DFT results

formula  symmetry  theory  avg. Bader charge (Cs) [e]  avg. Bader charge (Tl) [e]  avg. Bader charge (Hf) [e]  avg. Bader charge (Br) [e]
CsTlHfBr6  P-31c  r2SCAN+rVV10  0.87  0.73  2.34  -0.65